DFT results

Compound; Symmetry; Case; Method; E_vac − E_CBM [eV]
As2Se3; #12; two-dimensional crystal, 1 layer; HSE06; 4.22